Computed values

compound & system & functional & remark & ΔE_r (each adsorbed species calculated separately) [eV] \\
\hline
reaction AlH₂* + CuCl* → AlH₂Cl* + Cu* on Al/Cu-terminated η2-CuAl(001) (axes b < c < a) & - & RPBE//rev-vdW-DF2 & this method puts whole depositions too far uphill & 0.03 \\
reaction SiH3CH3* → SiH2CH3* + H* on Si-terminated IrSi(011) (axes b < a < c) precovered with 8.9 CH3 per nm² & 1.57 nm² cell & optB88-vdW//rev-vdW-DF2 & not checked against measurements; the layer rearranges into a lower form than its reference; the layer has a lower arrangement that the search missed & -0.57 \\